Computed values

Task: estimate the DFT-r2SCAN result for W5Ge3 in P63/mcm (+1% biaxial strain in the (10-10) plane).
Answer: electronic density of states near the Fermi level (within about 0.4 eV) 0.659 states/eV per atom

Task: estimate the DFT (LDA) result for Ti5V3Si8 in Cmmm, no. 65 (+3% uniaxial strain along [001]).
Answer: electronic density of states near the Fermi level (within about 0.4 eV) 0.764 states/eV per atom